{"formula": "oxygen vacancy with an added nitrogen atom near the interface of monoclinic HfO2(001) deposited on amorphous SiO2", "case": "distance to interface 1 = 1.5 Å, in m-HfO2", "xc": "r2SCAN", "remark": "one site in one model; a lower state of another sort isn't counted; not checked against measurements", "passivation reaction energy (negative if exothermic) exchanging atoms with N2 molecules (Fermi level at mid-gap of monoclinic HfO2) [eV]": -1.45, "passivation reaction energy (negative if exothermic) from NH3, releasing 3/2 H2 (Fermi level at mid-gap of monoclinic HfO2) [eV]": -0.46}
{"formula": "O vacancy with added N near the amorphous ZrO2/amorphous Al2O3 interface", "case": "0.1 Å from interface 1 on the amorphous Al2O3 side", "xc": "r2SCAN", "remark": "one site in one model; the defect moves or rebonds away from this site; a lower structure may be missing; includes a wider rearrangement of the stack; not checked against measurements", "passivation energy with respect to molecular N2 for EF at midgap of amorphous ZrO2 (exothermic < 0) [eV]": 1.97, "reaction energy of passivation by NH3 with release of 3/2 H2, Fermi level at midgap of amorphous ZrO2 (negative = exothermic) [eV]": 2.96}